DFT results

Calculations on Li<sub>2</sub>FeScO<sub>4</sub> [Imma] with a search for hops corrected in HSE06 (with a learned potential, which alone relaxed some or all structures) (remark: here with no correction for the supercell's size) yield a migration barrier for O by vacancies along the easiest path, by HSE06 of 0.93 eV.
Calculations on double perovskite strontium yttrium ruthenate with a search for hops corrected in HSE06 (with a learned potential, which alone relaxed some or all structures) (remark: here with no correction for the supercell's size) yield a migration barrier for O by vacancies along the easiest path, by HSE06 of 1.12 eV.
Calculations on GeV<sub>2</sub>O<sub>6</sub> [P-1] with HSE06 (on a learned potential's structures, which DFT didn't relax again where its forces were small, with any size correction from that potential's own relaxations, and in HSE06's lattice) (remark: here with no correction for the supercell's size) yield a migration barrier for O by vacancies along the easiest path, by HSE06 of 0.66 eV.
Calculations on Zn2Mo3O8 [P63mc] with a search for hops corrected in HSE06 (with a learned potential, which alone relaxed some or all structures) (remark: here with no correction for the supercell's size) yield a migration barrier for O by vacancies along the easiest path, by HSE06 of 1.73 eV.